Calculated properties

Al at the (10-11)[1-210] symmetric tilt boundary in hexagonal close-packed Ru, segregant areal density 1.52 nm^-2
functional: PBEsol
remark: the same calculation in r2SCAN missed its lab check
solute segregation energy from its most stable site in bulk Ru to the most favourable segregation site (negative for exothermic segregation): -0.51 eV